Task: estimate the PBEsol on r2SCAN geometries result for migration of the tantalum interstitial in ruthenium monosilicide (RuSi) (space group Pm-3m) (remark: not checked against measurements).
Answer: energy cost of the true interstitial over the most stable form, where it replaces a host atom on its site 1.98 eV